With HSE06 hybrid DFT, we obtain for SrMgIrGa (R3m) a N(E) within ~0.2 eV of EF of 0.518 states/eV per atom.